First-principles data

DFT-r2SCAN gives Be on In's site at the antiphase boundary on (110) in InAs (F-43m) (after sliding sideways from the ideal structure, charge -1) (remark: not checked against measurements; the reference site may not be converged) a segregation energy at the site closest to the fault plane (negative = bound) of 0.111 eV and a minimum segregation energy among sites near the fault, negative if attractive of 0.041 eV.